Compound	Space group	Case	Theory	Remark	Result
c-In2O3	-	Be substituting for In, q = +1, S = 1, 6-coordinate In site, mean In–O distance 2.19 Å, near-C1 symmetry	r2SCAN on HSE06 geometries	a lower, rearranged state exists	net spin on all the Be atoms -0.01 electrons; net spin on all the In atoms -0.05 electrons; net spin on all the O atoms 2.06 electrons
bare α-quartz SiO2(0001), closed by siloxane bridges	-	etch step (*O)3SiF + HCl(g) → (*O)2SiClF + *OH (HCl breaking the Si-O back bond; once the site has reacted with 1 HF), 1.44 nm² cell	r2SCAN+rVV10	charges from the smooth valence density	Bader charge of the reacting Si atom at the transition state 3.22 e; Bader charge of the reacting O atom at the transition state -1.56 e; Bader charge of the reacting Cl atom at the transition state -0.66 e; Bader charge of the reacting H atom at the transition state 0.63 e
a-In–Ga–Zn–O with cation ratio In:Ga:Zn = 2:3:1	-	H atom (of a hydroxyl; nearest O at 0.974 and 2.01 Å; its O has Zn at 1.97 Å (which has 4 O), In at 2.14 Å (5 O), In at 2.55 Å (6 O)) at interstitial H (charge +1; as a hydroxyl; nearest metals Zn at 2.3 Å, Ga at 2.6 Å, In at 2.6 Å, In at 2.7 Å and Ga at 2.9 Å)	LAK on r2SCAN geometries	such values missed their lab check, which had only other elements; a learned potential made the glass	quadrupole coupling C_Q of ²H 0.266 MHz; field-gradient asymmetry η 0.04
TS2 (Si(OH)2F-OSi(OH)3 + H3PO4, Si–O cleavage, SiO2 cluster model, aq.)	-	6 further explicit waters, etchant at 1 mol/L, associative path; at this point: H transfer	ωB97M-V/SMD//B3LYP-D4	-	Si-O Wiberg bond order (bond to the leaving group) 0.42; intrinsic atomic orbital charge on the central Si 1.93 e; intrinsic atomic orbital charge on the leaving O -0.90 e
a free-standing (110) film of 6 cation layers cut from rutile (P42/mnm) TiO2	-	2×1 cell, bare, doped with 1 Ca for Ti and 1 O vacancy per 38 Å² cell, dopants in the outermost cation layer	LDA on r2SCAN+rVV10 geometries	not checked against measurements	solution energy (taking up rock-salt CaO and giving off rutile TiO2) 0.040 eV per Ca; change on doping in the vacuum-level step (face near the dopants minus far face) -0.95 eV
gas-phase ligand exchange Ta((CH3)3CN)(N(CH3)2)3 + SiH2Cl2 → TaH((CH3)3CN)(N(CH3)2)2 + SiHCl2N(CH3)2	-	-	r2SCAN-D4//ωB97X-D3(BJ)	not checked against measurements	activation enthalpy at 298 K (from separated reactants, singlet path) 25.2 kJ/mol
amorphous In-Zn oxide (In:Zn = 1:3)	-	O atom (neighbours Zn at 1.95 Å (which has 4 O), Zn at 2.05 Å (5 O), In at 2.14 Å (4 O), In at 2.27 Å (6 O); 1.93 Å from the defect) at an O vacancy (charge +2; the missing O was bonded to 1 In and 3 Zn; nearest metals Zn at 2.3 Å, In at 2.3 Å, Zn at 2.6 Å, Zn at 2.7 Å and Zn at 2.7 Å)	r2SCAN	such values missed their lab check; a learned potential made the glass	quadrupole coupling C_Q of ¹⁷O -2.81 MHz; field-gradient asymmetry η 0.31
hydroxylated α-Al2O3(0001) surface with 15.3 bridging OH groups per nm²	-	band of the O-H stretch of hydrogen-bonded OH bonded to three Al (one mode per cell) at the reacting site after the step O-SiMe3* + AlMe3 → O-AlMe2* + SiMe4 (earlier: SiMe3(NMe2) binds at O-H and loses NMe2 as HNMe2), cell area 1.4 nm²	rev-vdW-DF2	not checked against measurements; the product may have lower forms	infrared intensity (per cell, field normal to the surface) 8.2 km/mol
NbB2	#191	Ga diffusion via vacancies, Nb-site substitutional–vacancy pair, vacancy also on the Nb site	optB86b-vdW on r2SCAN geometries	the same calculation in r2SCAN missed its lab check	activation energy of diffusion at a fixed vacancy concentration 4.18 eV
Co	#194	under uniaxial strain perpendicular to (11-20), in-plane lattice parameters fixed	PBEsol	not checked against measurements; the functionals may not fail in the same way; in PBEsol an instability sets in before the peak	ideal strength in uniaxial strain (first peak of the true stress) 34.7 GPa; engineering tensile strain at the peak stress 54 %; ratio of the ideal strength to the longitudinal modulus 0.083
adsorbed CHCNH on the Al/Cu-terminated (001) facet of the η2 phase of CuAl (lattice parameters a > c > b)	-	-	rev-vdW-DF2	-	net Bader charge on the adsorbate -0.90 e; work function change on adsorption (one adsorbate per 1.23 nm²) -0.27 eV; highest harmonic wavenumber of the adsorbate 3345 cm-1
zinc blende Zn0.67Mg0.33O with Si on 4.17% of the cation sites and compensating vacancies on 4.17% of the cation sites	-	stress-free, one quasi-random Zn28Mg16Si2O48 cell	r2SCAN+rVV10	not checked against measurements	energy relative to the wurtzite phase 43.6 meV per formula unit
monoclinic Ga2O3	-	Be substituting for Ga adjacent to Ti substituting for Ga, charge +1, spin 1/2, on the Ga site with 4 O at a mean 1.84 Å and the Ga site with 6 O at a mean 2.00 Å, about Cs symmetry, nucleus: Ga with 6 O at 1.94 to 2.10 Å, 4.18 Å from the atom with the most spin, mean of 2 alike	PBEsol on HSE06 geometries	-	quadrupole coupling eQVzz/h of ⁶⁹Ga 8.59 MHz; net spin on the atom (in its Voronoi cell) -0.001 electrons
non-crystalline Si2N2O with functional groups at areal densities of 1.7 nm⁻² (NH2), 3.4 nm⁻² (OH) and 3.4 nm⁻² (NH)	-	etch step (*NH)2(*O)Si(OH) + HF(g) → (*NH)2(*O)SiF + H2O(g) (HF replacing OH), at the Si atom initially bonded to two O (1.62, 1.66 Å) and two N (1.70, 1.73 Å), 1.62 Å bond cleaved, 1.18 nm² surface cell	transition-state theory on RPBE//r2SCAN+rVV10	r2SCAN+rVV10 missed its lab check on barriers; its edge-sharing tetrahedra may be unusually reactive; one patch of a glass that a learned potential made; one site of one small amorphous model; the surface is metastable, as it has a lower form	log10 of the rate constant of crossing the barrier in s⁻¹ (from the adsorbed state, 25 °C) -14.5; log10 of the rate constant of crossing the barrier in s⁻¹ (from the adsorbed state, 250 °C) -2.9; log10 of the rate constant of crossing the barrier in s⁻¹ (from the adsorbed state, 600 °C) 3.2
WS2 (N = 5) in the AbA–CaC–BcB–CbC–BcB stacking order	-	stacking written from the bottom layer up, anion sites capitalized	optB86b-vdW	not checked against measurements; this method probably binds layers somewhat too strongly	interlayer binding energy (per interface) 25.25 meV/Å²
the reaction PtF6(g) + 3 HCHO(g) → Pt(s) + 3 CO(g) + 6 HF(g)	-	-	CCSD(T) with measured sublimation enthalpies	-	reaction enthalpy at 298 K -11.59 eV
aqueous conversion of [Y(HSO4)(H2O)8]²⁺ (tricapped trigonal prismatic, singlet, ligand bound by 1 sulfuryl O, protonated at sulfuryl O) to [Y(HSO4)(H2O)6]²⁺ (dodecahedral, singlet, ligand bound by 2 sulfuryl O, protonated at sulfuryl O)	-	balanced by liquid water; ligand, in any protonation state: sulfate	LC-ωPBE-D3(BJ)/SMD//B3LYP-D4 with no outer waters	not checked against measurements	standard Gibbs energy change at 25 °C -12.4 kJ/mol
CH3CH(CH3)OH(ads) → CH3C(CH3)OH(ads) + H(ads) on Mo(110) at a CH2CHCHCH2 precoverage of 1.8 nm⁻²	-	surface cell area 1.12 nm²	harmonic transition-state theory on r2SCAN+rVV10//rev-vdW-DF2	the same calculation in rev-vdW-DF2 missed its lab check on clean surfaces' barriers; the layer has a lower arrangement that the search missed; may be too fast, as any rise to the separated fragments isn't counted	log10 of the forward rate constant in s⁻¹ (200 °C) 3.6; log10 of the forward rate constant in s⁻¹ (300 °C) 5.2; log10 of the forward rate constant in s⁻¹ (400 °C) 6.3
ZrC	#225	tensile axis ∥ [111], all other σij = 0	RPBE	-	true tensile stress (at 15% tensile strain) 48.1 GPa
gas-phase reaction GaMe2(CF3) → GaMe(CF3) + Me	-	-	a collision-limit estimate on PBE0-D3(BJ)	not checked against measurements	log10 of an upper bound on the high-pressure rate constant in s⁻¹ (200 °C) -16.3; log10 of an upper bound on the high-pressure rate constant in s⁻¹ (300 °C) -10.3; log10 of an upper bound on the high-pressure rate constant in s⁻¹ (400 °C) -6.0
the reaction Ru(Me-amd)2(CO)2* → Ru(Me-amd)(CO)2* + Me-amd* on Ru(10-15) precovered with 5.9 Al per nm²	-	1.69 nm² cell, Me-amd: N,N'-dimethylacetamidinate	harmonic transition-state theory on r2SCAN+rVV10//rev-vdW-DF2	the same calculation in rev-vdW-DF2 missed its lab check on clean surfaces' barriers; DFT didn't follow the whole path; may be too fast, as any rise to the separated fragments isn't counted	log10 of the forward rate constant in s⁻¹ (200 °C) 12.5; log10 of the forward rate constant in s⁻¹ (300 °C) 12.6; log10 of the forward rate constant in s⁻¹ (400 °C) 12.7; log10 of the reaction probability per collision from the gas (300 °C) 0.0
initially bare Cu(111), then modified (added N: 18.2 per nm²)	-	recoil ejection of N from the surface, kick along the outward normal to the N atom, which has 4 N-Cu bonds to the surface and is outermost, 0.66 nm² cell at 0 K, one trajectory after a recoil of 6.513 eV	r2SCAN molecular dynamics	-	force pulling the N back (at 5.82 fs) 3.16 eV/Å; force pulling the N back (at 12.54 fs) 3.78 eV/Å; force pulling the N back (at 19.73 fs) 3.11 eV/Å; force pulling the N back (at 31.34 fs) 0.83 eV/Å; force pulling the N back (at 45.14 fs) 0.39 eV/Å; force pulling the N back (at 60.3 fs) 0.12 eV/Å
extra H atom placed interstitially in amorphous In-Ga-Sn-Zn oxide with In:Ga:Sn:Zn = 2:1:1:2	-	number of atoms: 145, sample index: 2, Fermi level: CBM, reference: ½H2	DD-PBE0	a learned potential made the glass; not checked against measurements	formation energy at the most stable site (charge +1) -0.76 eV; formation energy at the most stable site (charge -1, counting only the hydride at -1) 1.05 eV; formation energy at the most stable site (charge -1, as a hydroxyl beside two trapped electrons) 0.11 eV
amorphous gallium zinc oxide with an atomic Ga:Zn ratio of 1:5	-	O atom (bonded to 4 Zn at 1.96 to 2.03 Å) (the highest in coupling of 3 such), melt-quench model no. 7, without defects	r2SCAN	such values missed their lab check; a learned potential made the glass	quadrupole coupling C_Q of ¹⁷O -2.32 MHz; field-gradient asymmetry η 0.46
Ti3AlC(001)/m-HfO2(001)/Ti3AlC(001) stack	-	O atom (bonded to 1 Si at 1.63 Å, 1 Hf at 2.04 Å and 1 Ti at 2.07 Å; bonded to the added Si; 2.0 Å into the monoclinic HfO2(001) from the electrode's outer plane) at Si on Hf's site (2.9 Å into the monoclinic HfO2(001) from the electrode's outer plane) in a stack	r2SCAN	one small model of the interface; the stack's own moments are left out	Bader charge of O (ground state) -1.57 e; gain of electrons on the atom with a core hole (in the bands within about 1 eV of the Fermi level) -0.01
a bilayer of GaSe-type GaInS2 (S-In-Ga-S from the bottom) on GaSe-type GaInS2 (S-Ga-In-S from the bottom) in AbbA AccA stacking	-	sites lettered from the bottom, anions in capitals	r2SCAN+rVV10	not checked against measurements	energy relative to AbbA BaaB stacking 69.45 meV per unit cell; interlayer spacing between the facing atomic planes 3.717 Å
GaP	-	Ta substituting for Ga, spin state with total moment 1 μB for defect charge +1 and 2 μB for defect charge 0	HSE06	from an extrapolated curve; such barriers missed their lab check, and real ones can be far lower	classical capture barrier from the configuration-coordinate curves (hole capture at charge 0) 1.23 eV
amorphous gallium zinc oxide with an atomic Ga:Zn ratio of 5:1	-	Ga atom (with a share of the trapped electrons; neighbours O at 1.84, 1.91 and 1.95 Å; nearest metal Ga at 2.39 Å; 2.47 Å from the defect) at interstitial H (charge -1; as a hydroxyl; nearest metals Ga at 2.3 Å, Ga at 2.5 Å, Ga at 2.6 Å, Zn at 2.7 Å and Ga at 2.9 Å)	r2SCAN ΔSCF	not checked against measurements; a learned potential made the glass; metals trap two of the electrons; without the cell's charged background, about 0.2 eV higher per unit of positive charge	core-level Ga 2p binding-energy shift (relative to its element's mean in the defect-free film) -0.42 eV
the aqueous cleavage of the Ge-O bond of GeF3-OSi(OH)3 (a cluster model of a silicate of Ge) by HCl	-	3 further explicit waters, etchant at 1 mol/L, its parts already together, associative path	ωB97M-V/C-PCM//B3LYP-D4	this method missed its lab check	Gibbs energy of the reactant complex relative to the separated reactants (25 °C) 32.6 kJ/mol; Gibbs energy of the first intermediate relative to the separated reactants (adduct, 25 °C) -26.3 kJ/mol; Gibbs energy of the second transition state relative to the separated reactants (Ge-O forms, 25 °C) -17.9 kJ/mol; Gibbs energy of the second intermediate relative to the separated reactants (adduct, 25 °C) -31.0 kJ/mol; Gibbs energy of the third intermediate relative to the separated reactants (adduct, 25 °C) -40.7 kJ/mol; Gibbs energy of the fourth intermediate relative to the separated reactants (adduct, 25 °C) -15.2 kJ/mol
AlN	-	Cr substituting for Al, charge -1, spin 2, about C3v symmetry, nucleus: Al with 4 N at 1.88 to 1.90 Å, 5.36 Å from the atom with the most spin, mean of 6 alike	r2SCAN on HSE06 geometries	the isotropic part lacks core polarization	isotropic ²⁷Al hyperfine coupling a 0.47 MHz; axial ²⁷Al hyperfine coupling b (A∥ = a + 2b) 0.14 MHz
a-InGaZnO4 obtained at a quenching rate of 270 K ps⁻¹	-	O atom (of a hydroxyl; neighbours Ga at 1.92 Å (which has 4 O), Zn at 2.17 Å (4 O), In at 2.19 Å (6 O); H at 0.989 Å; 0.99 Å from the defect) at interstitial H (charge +1; as a hydroxyl; nearest metals Ga at 2.4 Å, Zn at 2.6 Å, Ga at 2.6 Å, In at 2.7 Å and In at 2.7 Å)	r2SCAN with a full core hole	such values missed their lab check; a learned potential made the glass	shift of the onset of the O K-edge absorption (relative to the same atom without the defect) 2.23 eV; shift of the centroid of the O K-edge absorption (relative to the same atom without the defect) 0.97 eV
reaction AlH(CH3)2* → AlH(CH3)* + CH3* on Al/Ni-terminated NiAl(110) precovered with 2.4 dmap per nm²	-	1.64 nm² cell, dmap: 1-dimethylamino-2-propoxide	RPBE//rev-vdW-DF2	this method puts whole depositions too far uphill; the layer rearranges into a higher form than its reference, and a lower one may exist; an adsorbed state may be short-lived; the layer rearranges into a lower form than its reference; the layer has a lower arrangement that the search missed	reaction energy (each species adsorbed separately) -0.34 eV